First-principles data

At the RPBE level, a two-dimensional structure of SnSSe shows an ionisation energy of 6.0 eV. According to PBE, a two-dimensional structure of W₂SnS₅Se (remark: doubtful) has an ionisation energy of 5.6 eV. According to HSEsol, a sheet of P2Se3 (+1% uniaxial strain in its plane, at right angles to a shortest lattice vector) (remark: doubtful: the k-points may have missed a band edge, or a crossing of bands) has an ionisation energy of 6.0 eV. At the PBEsol level, a two-dimensional structure of W₂MoS₃Se₃ (+2.4% uniaxial strain in its plane, at right angles to a shortest lattice vector) (remark: doubtful) shows an ionisation energy of 5.4 eV.